At the PBEsol ΔSCF on r2SCAN geometries level, the Ga–Y complex (GaAl–YAl) in wurtzite aluminum nitride (charge 0, atom: Y with 5 N at 2.16 to 2.92 Å, part of the defect) (remark: such values missed their lab check, which had only other elements) shows a ΔEB(Y 3d) relative to Y_Al (q = 0) of -0.04 eV.
At the HSE06 ΔSCF on r2SCAN geometries level, the N–Y complex (NO–YLa) in hexagonal lanthana (space group P-3m1, no. 164) (charge -1, on the O site with 6 La at 2.73 Å, atom: Y with 6 O at 2.24 to 2.83 Å and 1 N at 2.60 Å, part of the defect) (remark: such values missed their lab check, which had only other elements) shows a ΔEB(Y 3d) relative to Y_La (q = 0) of -0.36 eV.
At the r2SCAN ΔSCF level, Y on Ca's site next to a vacancy of Ca in CaF2 (space group Fm-3m) (charge -1, atom: Y with 8 F at 2.18 to 2.32 Å, part of the defect) (remark: such values missed their lab check, which had only other elements) shows a ΔEB(Y 3d) relative to Y_Ca (q = +1) of -1.09 eV, an initial-state Y 3d binding-energy shift with respect to the Y_Ca defect with charge +1 of -1.09 eV and a final-state relaxation contribution to the Y 3d BE shift (reference: Y on the Ca sublattice at charge +1) of 0.00 eV.
At the PBEsol ΔSCF on r2SCAN geometries level, Y on Sn's site next to a vacancy of Sn in α-SnO (space group P4/nmm) (charge -1, atom: Y with 5 O at 2.18 to 2.28 Å, part of the defect) (remark: such values missed their lab check, which had only other elements; less sure, as charge may have moved towards the hole) shows a ΔEB(Y 3d) relative to Y_Sn (q = +1) of -0.69 eV.
According to r2SCAN ΔSCF, the Ge–Y complex (GeAl–YAl) in α-aluminum oxide (charge -1, atom: Y with 9 O at 2.05 to 3.07 Å, part of the defect) (remark: such values missed their lab check, which had only other elements) has a ΔEB(Y 3d) relative to Y_Al (q = 0) of -0.42 eV, an initial-state Y 3d binding-energy shift with respect to the Y_Al defect with charge 0 of -0.32 eV and a final-state relaxation contribution to the Y 3d BE shift (reference: Y on the Al sublattice at charge 0) of -0.10 eV.
At the r2SCAN ΔSCF level, the Y–H complex (Y_{Hf}–H_{i}) in HZO (space group Pc, no. 7) (polar orthorhombic phase, Hf and Zr in alternate (001) planes, charge 0, atom: Y with 7 O at 2.15 to 2.34 Å, part of the defect) (remark: such values missed their lab check, which had only other elements) shows a ΔEB(Y 3d) relative to Y_Hf (q = -1) of 0.25 eV, an initial-state Y 3d binding-energy shift with respect to the Y_Hf defect with charge -1 of 0.24 eV and a final-state relaxation contribution to the Y 3d BE shift (reference: Y on the Hf sublattice at charge -1) of 0.01 eV.
According to r2SCAN ΔSCF, the Si–Y complex (SiHf–YHf) in m-hafnia (charge -1, atom: Y with 7 O at 2.13 to 2.38 Å, part of the defect) (remark: such values missed their lab check, which had only other elements) has a ΔEB(Y 3d) relative to Y_Hf (q = -1) of 0.44 eV, an initial-state Y 3d binding-energy shift with respect to the Y_Hf defect with charge -1 of 0.43 eV and a final-state relaxation contribution to the Y 3d BE shift (reference: Y on the Hf sublattice at charge -1) of 0.01 eV.